Computed values

When V(C4O4)(OH)·3H2O (#2) is calculated with HSE06, the calculated minimum vertical gap between the valence and conduction bands is 3.04 eV. We ran r²SCAN+U on K2Ni(CO3)2 (#166) and found that its calculated minimum vertical gap between the valence and conduction bands is 3.42 eV. When C2H12BI3N2 (#11) is calculated with HSE06, the calculated minimum vertical gap between the valence and conduction bands is 1.78 eV, the calculated E_gap with SO coupling is 1.67 eV and the calculated min. direct gap (incl. SOC) is 1.67 eV. When C10H18O4Pb (#2) is calculated with HSE06, the calculated minimum vertical gap between the valence and conduction bands is 5.74 eV, the calculated E_gap with SO coupling is 5.26 eV and the calculated min. direct gap (incl. SOC) is 5.31 eV. We ran r²SCAN+rVV10 on RaLaBr5 (#15) and found that its calculated minimum vertical gap between the valence and conduction bands is 3.63 eV and its calculated E_gap with SO coupling is 3.46 eV. When AmBrCl2 (#6) is calculated with HSE06, the calculated minimum vertical gap between the valence and conduction bands is 2.48 eV. We ran r²SCAN+U on MgNiGe2O6 (P21/c) and found that its calculated minimum vertical gap between the valence and conduction bands is 3.12 eV. We ran HSE06 on SrCaSi (P4/nmm) and found that its calculated minimum vertical gap between the valence and conduction bands is 1.09 eV and its calculated E_gap with SO coupling is 0.85 eV. When Sc3Am(BO3)4 (#5) is calculated with HSE06, the calculated minimum vertical gap between the valence and conduction bands is 3.59 eV. We ran HSE06 on TlIn2NpBr6 (#146) and found that its calculated minimum vertical gap between the valence and conduction bands is 3.30 eV. When C16H16N4O3 (#2) is calculated with HSE06, the calculated minimum vertical gap between the valence and conduction bands is 2.66 eV and the calculated E_gap with SO coupling is 2.66 eV. We ran HSE06 on Ba3AlSb3 (Cmce) and found that its calculated minimum vertical gap between the valence and conduction bands is 0.98 eV, its calculated E_gap with SO coupling is 0.80 eV and its calculated min. direct gap (incl. SOC) is 0.80 eV. When SrMgSi2P4 (#82) is calculated with HSE06, the calculated minimum vertical gap between the valence and conduction bands is 1.80 eV and the calculated E_gap with SO coupling is 1.80 eV. We ran HSE06 on Ca2MnPtO6 (#12) and found that its calculated minimum vertical gap between the valence and conduction bands is 1.61 eV and its calculated E_gap with SO coupling is 1.51 eV. We ran HSE06 on NaAg2GaF8 (#12) and found that its calculated minimum vertical gap between the valence and conduction bands is 2.86 eV. We ran HSE06 on RbAgNdCl5 (#15) (remark: 4f levels left out) and found that its calculated minimum vertical gap between the valence and conduction bands is 4.78 eV. When Pr3ReO7 (#63) is calculated with HSE06 (remark: 4f levels left out), the calculated minimum vertical gap between the valence and conduction bands is 1.66 eV. When K3Ce2HoS6 (#12) is calculated with r²SCAN+rVV10 (remark: 4f levels left out), the calculated minimum vertical gap between the valence and conduction bands is 0.87 eV. We ran r²SCAN+rVV10 on TaOI2Br (#12) and found that its calculated minimum vertical gap between the valence and conduction bands is 1.38 eV and its calculated E_gap with SO coupling is 1.30 eV. We ran HSE06 on Ca2MnNbO6 (#11) and found that its calculated minimum vertical gap between the valence and conduction bands is 2.39 eV. We ran HSE06 on PdSi3P4 (#121) and found that its calculated minimum vertical gap between the valence and conduction bands is 1.24 eV and its calculated E_gap with SO coupling is 0.91 eV. When C18H14O2S2 (#2) is calculated with HSE06, the calculated minimum vertical gap between the valence and conduction bands is 1.60 eV and the calculated E_gap with SO coupling is 1.29 eV. When Na4CuO3 (#9) is calculated with r²SCAN+U, the calculated minimum vertical gap between the valence and conduction bands is 1.56 eV. We ran HSE06 on Cs2H2Po (#15) and found that its calculated minimum vertical gap between the valence and conduction bands is 3.41 eV, its calculated E_gap with SO coupling is 2.66 eV and its calculated min. direct gap (incl. SOC) is 2.89 eV.